DD-PBE0 on HSE06 geometries gives Zr on Al's site next to interstitial N in wurtzite AlN [P63mc] (charge +1, spin 1/2, about C1 symmetry, nucleus: N with 4 Al at 1.86 to 1.91 Å, 2.79 Å from the atom with the most spin) an isotropic ¹⁴N hyperfine coupling a of 6.40 MHz, an axial ¹⁴N hyperfine coupling b (A∥ = a + 2b) of 1.73 MHz, a quadrupole coupling eQVzz/h of ¹⁴N of -0.45 MHz and a net spin on the atom (in its Voronoi cell) of 0.031 electrons.